Simulation summary

At the LDA level, a two-dimensional structure of rhombohedral Ta₃CSe₃ (R-3) (layer number N = 1) (remark: doubtful: the average over energy may be far from the value at the Fermi level itself, and can even change the other way) shows a density of states within about 0.2 eV of the Fermi level of 0.407 states/eV per atom.

According to PBEsol, the (101) tetragonal Hf₄ZrCo₅ surface (P4/mmm) (t_film = 9.2 Å) has a work function of 4.03 eV.

According to vdW-DF-cx, a Pt_Cu center in chalcopyrite CuAlSe₂ (substitution level 1/8) has a net spin moment of the cell of 0.982 μB and a largest spin moment on one atom of 0.463 μB.

According to r2SCAN, the (010) surface of Al2MnWO8 (Cmmm) (9.7 Å film) has a net magnetic moment of 0.25 μB per atom.

According to PET-OMat-S (machine-learned potential), monoclinic In₈Al₄P₆SbAs₅ (Cm) has a volume of 26.4 Å³ per atom.

According to r2SCAN, hexagonal La₂NiCuGe₂ (P-6m2) has a lattice constant a of 4.197 Å, a lattice constant c of 8.540 Å, a density of 6.952 g/cm³, a mean distance to the nearest neighbour of 2.676 Å and a shortest distance between two atoms of 2.423 Å.

According to PBEsol, monoclinic Sc₆SbSe₅ (C2/m) (remark: without LO-TO splitting) has a highest zone-center phonon frequency of 271 cm⁻¹.

According to HSE06, CdHgZn3Se5 (Cm) (remark: doubtful) has an extinction coefficient at 589 nm of 0.291.

At the r²SCAN+D3(BJ) level, a sheet of In2Te5(II) (C2/c) (1 layer) shows an electron affinity of 3.85 eV.

According to vdW-DF3-opt2, the (11-20) trigonal LaYCu₂O₄ surface (P-3m1) (t_film = 9.2 Å) (remark: doubtful: it includes the strain energy of another functional's geometry) has a surface energy of 0.94 J/m².

According to r2SCAN, a Ge_Ru[0] center in tetragonal LaNiRuGe₂ (I-4m2) (supercell size: 25 atoms) has a mean outward shift of the defect site's first shell of neighbours of 0.100 Å and a largest shift of a host atom of 0.100 Å.

According to HSE06, SrPt2In3 (Cmcm) has a theoretical band gap of 0.00 eV.

At the PET-OMAD-S (machine-learned potential) level, the (11-20) surface of LuAgTe2 (P-3m1) (10.6 Å film) shows a surface energy of 0.46 J/m².

At the r2SCAN level, Sn substituting for Ge in Ba4Zn3Ge (Pmm2) (1 in 4) shows a density of states within about 0.4 eV of the Fermi level of 0.861 states/eV per atom.

According to PBEsol0, RbK2LaBr6 (R3) has a theoretical widest gap near the Fermi level of 6.510 eV and a theoretical gap between filled and empty levels of 6.510 eV.

According to Stillinger-Weber (force field), trigonal Zn₅HgSe₄Te₂ (P31m) has an elastic constant C44 of 26.70 GPa, a highest zone-centre vibration of the computed cell of 315.9 cm⁻¹, an energy of mixing from Hg3Se2Te and Zn3Se2Te in the P31m structure of 0.988 meV/atom, a Poisson's ratio (Hill average) of 0.313, a longitudinal speed of sound in a polycrystal of 4.280 km/s and a transverse speed of sound in a polycrystal of 2.235 km/s.